DFT results

We ran hybrid DFT (HSE06) on La2CoSn in No. 160 and found that its lowest ω_opt(Γ) (< 0 if imaginary) is 101.0 cm⁻¹.
When CaY2SnO6 in No. 146 ((10-10)-plane biaxial strain: +4.5%, cell clamped out of plane) is calculated with DFT (r2SCAN), the lowest ω_opt(Γ) (< 0 if imaginary) is 124.0 cm⁻¹.